Calculated properties

[r2SCAN] RhSn4 in P3121, P = 0.5 GPa: D(E) averaged from about 0.4 eV below to about 0.4 eV above E_F = 0.284 states/eV per atom
[OFR2] V2W2S7Te in P3m1: D(E) averaged from about 0.4 eV below to about 0.4 eV above E_F = 0.231 states/eV per atom, spin polarisation near the Fermi level = -37.31 %, highest spin magnetic moment among all atomic sites = 0.898 μB
[r2SCAN+D3(BJ)] C12H16Cl2AuN4O8 in P-1: D(E) averaged from about 0.4 eV below to about 0.4 eV above E_F = 0.066 states/eV per atom
[PBEsol] VPbO2 in R-3m, UUDD spin arrangement: D(E) averaged from about 0.4 eV below to about 0.4 eV above E_F = 0.885 states/eV per atom, highest spin magnetic moment among all atomic sites = 1.268 μB
[LDA] Be8HfTa3 in Fmmm: D(E) averaged from about 0.4 eV below to about 0.4 eV above E_F = 0.367 states/eV per atom
[LDA] RbMnC3N3 in Fm-3m: D(E) averaged from about 0.4 eV below to about 0.4 eV above E_F = 0.245 states/eV per atom, spin polarisation near the Fermi level = -80.72 %, highest spin magnetic moment among all atomic sites = 1.379 μB
[optB88-vdW] Ni2Cu4Al9 in P-3m1, P = 10 GPa: D(E) averaged from about 0.4 eV below to about 0.4 eV above E_F = 0.222 states/eV per atom
[r2SCAN] Fe7Ru3PdNi3 in P4mm (remark: doubtful): D(E) averaged from about 0.4 eV below to about 0.4 eV above E_F = 0.878 states/eV per atom, spin polarisation near the Fermi level = -29.25 %, highest spin magnetic moment among all atomic sites = 3.106 μB